First-principles data

- wurtzite AlN containing 6.25 at.% boron relative to total cations, fully relaxed, single Al45B3N48 SQS: r2SCAN+rVV10 volumetric mass density 3.300 g/cm^3, effective frequency of polar phonons polarized perpendicular to c 673 cm^-1, effective polar-mode frequency along the c-axis 624 cm^-1